Computed values

Within r²SCAN, the Si-F pair (Si on Cu's site and F on Cu's site) in Cu (Fm-3m) (108-site supercell) (remark: this method missed its lab check on indium's pairs in Cu and Ag) is found to have an Eb of the most stable configuration found (Eb > 0 for attraction) of 0.118 eV.